DFT results

We ran DFT-r2SCAN on Ga4BP5 (space group I-4m2) and found that its polycrystalline shear wave velocity is 4.028 km s⁻¹ and its Debye temperature (elastic) is 503.2 K. We ran DFT (LDA) on HfZrCoSi$_2$ (space group I$\bar{4}$m2) and found that its elastic stiffness constant C$_{13}$ is 125.2 GPa, its elastic stiffness constant C$_{33}$ is 246.3 GPa, its elastic stiffness constant C$_{44}$ is 18.97 GPa, its maximum local spin moment is 0.498 μ_B, its magneto-crystalline anisotropy energy per atom (positive values indicate an easy axis) is 0.046 meV atom⁻¹ and its K$_{MCA}$ (> 0 for an easy axis) is 0.464 MJ/m³. When magnesium acetylide (space group P4$_2$/mnm) ((001)-plane biaxial strain: +1.6%, cell clamped out of plane) is calculated with DFT-r2SCAN, the calculated direct band gap is 3.335 eV. When MoIr$_2$Co (space group Cmcm) is calculated with DFT-r2SCAN, the average volume per atom is 13.5 Å^3/atom. We ran TASK on BaGe$_3$Te$_4$ (space group Pm) ((100)-plane biaxial strain: +1.5%, cell clamped out of plane) and found that its directional harmonic mean hole mass ⟨1/m$_h$*⟩⁻¹ is 0.455 m_e. When Cd$_2$MnPN$_4$ (space group Amm2) (at the lattice parameters of Zn$_2$MnPN$_4$) is calculated with r2SCAN-L, the net magnetic moment μ is 0.00 μ_B/atom. When tetragonal NdRu2AsP (space group I4mm) (using the LaRu2AsP cell parameters) is calculated with WC, the net magnetic moment μ is 0.71 μ_B/atom. When Hf2Mn4Al3 (space group P-3m1) (on the lattice of Ti2Mn4Al3) is calculated with DFT-PBEsol, the net magnetic moment μ is 0.33 μ_B/atom. We ran HSE03 on Co$_2$Pt$_2$Cu$_3$ (space group C2/m) ((001)-plane biaxial strain: +1.5%) and found that its density of states N(E) averaged over approximately E$_F$ ± 0.2 eV is 0.327 states/eV per atom, its spin polarization around the Fermi energy is -28.19 % and its maximum local spin moment is 2.341 μ_B. We ran DFT-PBEsol on Hf$_4$AuGeC$_2$ (space group P$\bar{6}$m2) ((0001)-plane biaxial strain: +3%) and found that its density of states N(E) averaged over approximately E$_F$ ± 0.2 eV is 0.470 states/eV per atom, its ΔE vs. the undeformed cell is 26.78 meV atom⁻¹ and its mean in-plane stress σ$_∥$ (positive = tensile) is 8.522 GPa. We ran DFT-PBEsol on Au$_2$Cu$_3$NiIn$_2$ (space group Amm2) and found that its density of states N(E) averaged over approximately E$_F$ ± 0.2 eV is 0.366 states/eV per atom. We ran DFT-r2SCAN on PtAlO4 (space group Cmmm) and found that its calculated band gap is 0.00 eV.